{"formula": "tetragonal MoAl2", "sg": "P4/mmm", "case": "ε_biax = +1.5% in the (001) plane, all other strains zero", "xc": "GGA-PBE", "lowest optical phonon at the zone centre (negative if imaginary) [cm⁻¹]": 155.4}
{"formula": "cubic Li2MgPb", "sg": "Fm-3m", "xc": "DFT-LDA", "lowest optical phonon at the zone centre (negative if imaginary) [cm⁻¹]": 141.1}